Computed values

At the optB86b-vdW on r²SCAN geometries level, a Li substitutional on Hf in HfB2 [P6/mmm, no. 191] (remark: not checked against measurements; may not be converged with the cell's size) shows a heat of solution of lithium (references: bulk Li and bulk Hf) of 2.64 eV.
At the RPBE on r²SCAN geometries level, an Zr atom dissolved interstitially in amorphous TiB2 (relaxed from the largest voids, mean over sites) (remark: not checked against measurements; a learned potential made the glass; the glass settled further at some sites; an estimate, as the glass settled further at some sites) shows a solution energy with bulk zirconium as the reference state of -1.30 eV.
At the r²SCAN+rVV10 on r²SCAN geometries level, an extra La atom in amorphous SiO2 of ordinary density, built by bond switching (charge +3, Fermi level at mid-gap, mean over cells' lowest sites) (remark: not checked against measurements; the glass is a bond-switching model) shows a solution energy with bulk lanthanum as the reference state of -0.09 eV and an incorporation energy relative to an isolated La atom of -4.30 eV.
According to optB86b-vdW on r²SCAN geometries, Rh on C's site in Ti2AlC [P63/mmc] (remark: not checked against measurements) has a defect formation energy of dissolved Rh, carbon chemical potential from diamond, Rh from its bulk of 4.77 eV.
At the r2SCAN meta-GGA level, an Mo atom dissolved interstitially in amorphous As2Se3 (charge +3, Fermi level at mid-gap, mean over cells' lowest sites) (remark: not checked against measurements; a learned potential made the glass; the guest binds to a flaw of the glass in some cells) shows a solution energy with bulk molybdenum as the reference state of 1.40 eV and an incorporation energy relative to an isolated Mo atom of -4.22 eV.
According to RPBE on r²SCAN geometries, a Mn substitutional on Al in Ni2Al3 [P-3m1, no. 164] (the lowest of the inequivalent sites, rich limits set by the pure elements or spontaneous vacancies, ignoring other compounds) (remark: not checked against measurements) has a Mn impurity formation energy in the Ni-rich limit, referenced to bulk Mn of 0.23 eV and a Mn impurity formation energy in the Al-rich limit, referenced to bulk Mn of 1.22 eV.
According to PBE0-D3(BJ) on r²SCAN+rVV10 geometries, one CO molecule in As2Se3 in the amorphous state (at one cell's lowest site, centred 2.67 Å from the nearest atom of the undisturbed glass, closest contact C to Se 3.16 Å) (remark: not checked against measurements; a learned potential made the glass) has an E(host + dissolved gas) − E(host) − E(free gas) of -0.17 eV.
At the HSE06 on r²SCAN geometries level, an Au atom dissolved interstitially in amorphous SiO2 (charge +1, Fermi level at mid-gap, mean over cells' lowest sites) (remark: not checked against measurements; a learned potential made the glass) shows an incorporation energy relative to an isolated Au atom of -0.22 eV.
At the PBEsol on r²SCAN geometries level, a Ru substitutional on Ni in Ni2Si [Pnma, no. 62] (the lowest of the inequivalent sites) (remark: not checked against measurements) shows a heat of solution of ruthenium (references: bulk Ru and bulk Ni) of 0.22 eV.
According to r²SCAN+rVV10 on rescaled r²SCAN geometries, F bound to the N vacancy in Ti2CN [I41/amd, no. 141] (F next to 6 Ti, including the vacancy's formation, F taken from F2 gas, removed N referred to the pure element) (remark: not checked against measurements) has a dissolution energy neglecting zero-point vibrations of -0.97 eV and a solution energy including r2SCAN zero-point energy of -0.95 eV.
According to PBEsol on r²SCAN geometries, a K substitutional on vanadium in V2N [P-31m, no. 162] (remark: not checked against measurements) has a heat of solution of potassium (references: bulk K and bulk V) of 7.15 eV.
According to r²SCAN+rVV10 on rescaled r²SCAN geometries, Br at an interstitial site in PtAl2 [Fm-3m, no. 225] (most stable site, Br takes a site of Pt and pushes that atom out, Br next to 8 Al and 1 Pt, host Pt displaced off the lattice sites, Br taken from HBr with release of H2) (remark: not checked against measurements; the lowest interstitial has a host atom off its site, which may take a high barrier to reach; in the undisturbed crystal it would dissolve less, bind to vacancies much more strongly and perhaps move faster) has a dissolution energy neglecting zero-point vibrations of 1.45 eV and a solution energy including r2SCAN zero-point energy of 1.44 eV.
According to RPBE on rescaled r²SCAN geometries, Br at an interstitial site in Pt [Fm-3m, no. 225] (most stable site, Br next to 4 Pt, Br taken from Br2 gas) (remark: not checked against measurements; run without spin, though r2SCAN would give the crystal moments; the small cell strains the interstitial, raising its energy) has a dissolution energy neglecting zero-point vibrations of 6.57 eV and a solution energy including r2SCAN zero-point energy of 6.61 eV.
At the optB86b-vdW on r²SCAN geometries level, Fe on B's site in ZrB2 [P6/mmm] (remark: not checked against measurements; may not be converged with the cell's size) shows a heat of solution of iron (references: bulk Fe and bulk B) of 3.95 eV.
According to optB86b-vdW on r²SCAN geometries, Ir on C's site in MoC [P-6m2] (rich limits set by the pure elements or spontaneous vacancies, ignoring other compounds) (remark: not checked against measurements; may not be converged with the cell's size) has an Ir impurity formation energy in the Mo-rich limit, referenced to bulk Ir of 6.36 eV and an Ir impurity formation energy in the C-rich limit, referenced to bulk Ir of 6.81 eV.
According to RPBE on r²SCAN geometries, an Ag substitutional on Mo in MoP [P-6m2, no. 187] (rich limits set by the pure elements or spontaneous vacancies, ignoring other compounds) (remark: not checked against measurements) has an Ag impurity formation energy in the Mo-rich limit, referenced to bulk Ag of 3.20 eV and an Ag impurity formation energy in the P-rich limit, referenced to bulk Ag of 1.94 eV.
According to optB86b-vdW on r²SCAN geometries, Pt on Al's site in NbAl3 [I4/mmm] (the lowest of the inequivalent sites) (remark: not checked against measurements) has a heat of solution of platinum (references: bulk Pt and bulk Al) of -0.65 eV.
At the r2SCAN meta-GGA level, an extra Ir atom in amorphous La2Si2O7 (charge +2, Fermi level at mid-gap, mean over cells' lowest sites) (remark: not checked against measurements; a learned potential made the glass) shows a solution energy with bulk iridium as the reference state of 3.51 eV and an incorporation energy relative to an isolated Ir atom of -3.59 eV.
According to optB86b-vdW on r²SCAN geometries, a Sc substitutional on Nb in NbC [Fm-3m, no. 225] (remark: not checked against measurements) has a heat of solution of scandium (references: bulk Sc and bulk Nb) of -0.83 eV.
According to r²SCAN+rVV10 on rescaled r²SCAN geometries, interstitial N in CoSi [P213] (most stable site, N next to 2 Si and 3 Co, N taken from NH3 with release of H2) (remark: not checked against measurements) has a dissolution energy neglecting zero-point vibrations of 3.82 eV and a solution energy including r2SCAN zero-point energy of 3.43 eV.
According to r2SCAN meta-GGA, a Ge substitutional on B in NbB2 [P6/mmm, no. 191] (remark: not checked against measurements; the ideal crystal is unstable in this method) has a heat of solution of germanium (references: bulk Ge and bulk B) of 4.65 eV.
At the r2SCAN meta-GGA level, interstitial Ga in MoSi2 [I4/mmm] (remark: not checked against measurements; may not be converged with the cell's size; it pushes an atom of Si off its site) shows an E_sol(Ga) vs. bulk Ga of 5.46 eV.
At the RPBE on r²SCAN geometries level, a Ga substitutional on Rh in RhSi [Pnma, no. 62] (remark: not checked against measurements) shows a heat of solution of gallium (references: bulk Ga and bulk Rh) of 2.27 eV.
At the r2SCAN meta-GGA level, interstitial F in Ta2C [P-3m1] (most stable site, F next to 4 Ta, F taken from HF with release of H2) (remark: not checked against measurements) shows a dissolution energy neglecting zero-point vibrations of 1.84 eV and an E_sol (with ZPE) of 1.83 eV.
At the PBE0-D3(BJ) on r²SCAN+rVV10 geometries level, one Ne atom in Zr2Al2O7 in the amorphous state (at one cell's lowest site, centred 2.14 Å from the nearest atom of the undisturbed glass, closest contact Ne to O 2.36 Å) (remark: not checked against measurements; a learned potential made the glass) shows an E(host + dissolved gas) − E(host) − E(free gas) of 1.06 eV.
According to DD-PBE0 on r²SCAN geometries, an interstitial Ni impurity in hydrogenated silicon carbonitride dielectric (amorphous SiCN:H, [H] = 21 at.%) (charge +2, Fermi level at mid-gap, mean over cells' lowest sites) (remark: not checked against measurements; the glass is a bond-switching model; the guest binds to a flaw of the glass in some cells; the glass settled further in some cells) has an incorporation energy relative to an isolated Ni atom of -1.83 eV.
At the optB86b-vdW on r²SCAN geometries level, Ta at an interstitial site in WC [P-6m2, no. 187] (remark: not checked against measurements; it pushes an atom of W off its site) shows an E_sol(Ta) vs. bulk Ta of 11.02 eV.
At the r2SCAN meta-GGA level, N at an interstitial site in IrO2 [P42/mnm, no. 136] (most stable site, N takes a site of O and pushes that atom out, N next to 1 O, host O displaced off the lattice sites, N taken from N2 gas) (remark: not checked against measurements) shows a dissolution energy neglecting zero-point vibrations of 4.06 eV and an E_sol (with ZPE) of 4.12 eV.
At the RPBE on r²SCAN geometries level, an Y atom dissolved interstitially in amorphous Ta50Si20N30 (relaxed from the largest voids, mean over sites) (remark: not checked against measurements; a learned potential made the glass; an estimate, as the glass settled further at some sites) shows a solution energy with bulk yttrium as the reference state of -0.41 eV.
At the r2SCAN meta-GGA level, a single Mo impurity atom in a bond-switched amorphous SiO2 network at ordinary density (charge +2, Fermi level at mid-gap, mean over cells' lowest sites) (remark: not checked against measurements; the glass is a bond-switching model) shows a solution energy with bulk molybdenum as the reference state of 5.05 eV and an incorporation energy relative to an isolated Mo atom of -0.57 eV.
According to rev-vdW-DF2 on r²SCAN+rVV10 geometries, one He atom in amorphous Y2Si2O7 (at one cell's lowest site, centred 2.54 Å from the nearest atom of the undisturbed glass, closest contact He to Y 2.54 Å) (remark: not checked against measurements; a learned potential made the glass) has an E(host + dissolved gas) − E(host) − E(free gas) of 0.07 eV.
At the HSE06 on r²SCAN geometries level, an Co atom dissolved interstitially in amorphous LaAlO3 (charge -1, Fermi level at mid-gap, mean over cells' lowest sites) (remark: not checked against measurements; a learned potential made the glass; an electronic state is unsure) shows an incorporation energy relative to an isolated Co atom of 1.11 eV.